Computed values

| Compound | Space group | Functional | Result |
|---|---|---|---|
| Bi1 In1 Pt2 Ti2 | I4̄2d | r2SCAN shifted to the HSE06 gap | refractive index in the long-wavelength limit 4.43; electronic part of the relative permittivity (ε_el) 19.6; refractive index at a wavelength of 589 nm 5.88; long-wavelength Δn 0.019; optical birefringence at 589 nm 0.233; lowest photon energy with direct absorption coefficient α_dir ≥ 1 μm⁻¹ 1.48 eV |
| Y2Mn12As7 | P-6 | r2SCAN | shortest Mn–As bond length 2.44 Å; shortest Y–As bond length 2.98 Å |
| Pt5Zn2Si | Pbam | r2SCAN | ε_1 at 633 nm -10; imaginary part of the dielectric function at 633 nm 23 |
| Cu1 Fe1 Ga2 Pt4 | P4/mmm | r2SCAN | worst-axis resistivity scaling figure of merit ρ_0 × λ 18.8 ×10⁻¹⁶ Ω m²; spin polarization of the current 46 % |
| F6 V1 Zn1 | C2/m | r2SCAN+U | magnetic moment per atom 0.1 μB per atom |
| B10 Co1 Y2 | Pbam | r2SCAN | N(E_F) 0.18 per eV per atom |
| Cu3 Pd1 Sb4 Sr2 | P4̄m2 | r2SCAN | reflectance dip wavelength 610 nm; reflectance at the dip 34 % |
| F4 K2 Sr1 | Pbam | r2SCAN | electric field gradient V_zz at K 1.58 ×10²¹ V/m²; asymmetry parameter η of the K EFG tensor 0.59; magnitude of e²qQ/h at the K site 2.30 MHz; highest nuclear quadrupole resonance frequency of potassium 1.21 MHz; electric field gradient V_zz at Sr 7.15 ×10²¹ V/m²; asymmetry parameter η of the Sr EFG tensor 0.03 |
| C₈H₂₀Cu₃N₂O₁₄P₄ | P1̄ | r2SCAN+rVV10 | heat of formation -0.9 eV/atom |
| F4 V1 | I4/mmm | r2SCAN+U+rVV10 | magnetic moment per atom 0.0 μB per atom |
| Fe1 Ni1 Rh6 | P4/mmm | r2SCAN | magnetic polarization J 0.76 T; spin polarization of the density of states at the Fermi level -29 % |
| Ag2 Nb1 O6 Ta1 | P4/mmm | r2SCAN | energy spacing of the two uppermost valence bands 0.09 eV |
| Co2 Mg5 Y4 | P2/m | r2SCAN | N(E_F) 0.70 per eV per atom |
| Ag1 Br4 H2 Rb1 | I222 | r2SCAN+rVV10 | effective mass of electrons 0.38 m_0 |
| Au4 Pd1 Zn1 | C2/m | r2SCAN | absorption cross section per unit volume of a small sphere in water from 400 to 700 nm 25 μm²/μm³; absorption cross section per unit volume of a small sphere in water from 700 to 1350 nm 4.0 μm²/μm³ |
| HfFeRuAl | F-43m | r2SCAN | occupation n_5d per Hf atom 3.1; band center ε_5d − E_F of occupied Hf states -2.74 eV; occupation n_3d per Fe atom 6.8; band center ε_3d − E_F of occupied Fe states -2.06 eV; occupation n_4d per Ru atom 7.5; band center ε_4d − E_F of occupied Ru states -2.55 eV |